crystal & symmetry & case & method & remark & result \\
\hline
Al8SbAs7 & F-43m & K on Al's site, an ordered alloy, on the 16e site with 4 As neighbours at a mean 2.48 Å & DD-RSH-CAM & a charge may not be stable & maximum stable charge state 1 e \\
cubic SrTiO₃ & - & Gd_{Ti} & r²SCAN with HSE06 band edges & this method missed its lab check & maximum stable charge state 1 e; lowest stable charge state -1 e \\
InAl3As4 & P-43m & interstitial Co, an ordered alloy & r²SCAN with HSE06 band edges & a lower state may be missing; a charge may not be stable & maximum stable charge state 2 e \\
zinc-blende CdS & - & Pd_{Cd} & r²SCAN with HSE06 band edges & - & maximum stable charge state 1 e; lowest stable charge state -1 e \\
ordered Hf₀.₅Zr₀.₅O₂ & Cmmm & Ptᵢ & r²SCAN with HSE06 band edges & a further charge may be stable; a lower state may be missing & maximum stable charge state 4 e \\
sphalerite (ZnS) & - & F_{S} & HSE06 & this method missed its lab check & maximum stable charge state 1 e; lowest stable charge state -1 e \\
Zn4SeS3 & P-43m & Re on Zn's site, an ordered alloy & DD-RSH-CAM & - & maximum stable charge state 3 e; lowest stable charge state -1 e \\
rhombohedral YOF & R-3m & Cr_{Y} & HSE06 & the carriers may be the host's own; a charge may not be stable; this method missed its lab check & maximum stable charge state 3 e \\
monoclinic As2Se3 & P21/c & Pt on As's site, on the 4e site with 3 Se neighbours at a mean 2.42 Å & r²SCAN+rVV10 with HSE06 band edges & a further charge may be stable & maximum stable charge state 1 e; lowest stable charge state -3 e \\
ZnTe & F-43m & Br on Te's site & r²SCAN+rVV10 with HSE06 band edges & a further charge may be stable; this method missed its lab check & maximum stable charge state 1 e; lowest stable charge state -1 e \\
ordered GeSe₀.₇₅S₀.₂₅ & P-1 & Moᵢ, atomically ordered alloy & HSE06 & a lower state may be missing; a further charge may be stable; this method missed its lab check & maximum stable charge state 3 e; lowest stable charge state -2 e \\
substrate-free 1L-TiS₃ with one adsorbed H atom & - & - & HSE06 & a charge is only barely stable & highest stable charge state 1 e; most negative stable charge state -1 e \\